Simulation summary

InPO3 (space group R3m) / DFT (LDA) (remark: without LO-TO splitting) / highest phonon wavenumber at q = 0 (without LO–TO splitting) 1027 cm⁻¹
Co-Pd compound Co$_{5}$Pd (space group P$\bar{3}$m1) / DFT-PBEsol / magnetic moment 1.40 Bohr magnetons per atom